When the N_O substitutional defect in the W(110)/m-HfO₂(010)/W(110) heterostructure (within the monoclinic HfO₂ layer, d = 9.8 Å from the electrode's outermost plane, interface 1, 3 Hf neighbours, 9.4×10¹³ cm^-2) is calculated with r2SCAN (remark: one site in one model), the charge state at the electrode's Fermi level is -1 e, the number of Bader electrons that the electrode gains from the defect is -0.25, the Bader charge of the N atom is -1.66 e and the length of the N atom's shortest bond, to Hf is 1.98 Å.
We ran LAK on one Cl atom replacing O in a Mo(110)/m-HfO₂(010)/Mo(110) heterostructure enriched in O by 5.6 atoms/nm² (within the monoclinic HfO₂ layer, d = 10.1 Å from the electrode's outermost plane, interface 1, 3 Hf neighbours, 9.4×10¹³ cm^-2) (remark: one site in one model) and found that its charge state at the electrode's Fermi level is 1 e, its number of Bader electrons that the electrode gains from the defect is 0.37 and its Bader charge of the Cl atom is -0.71 e.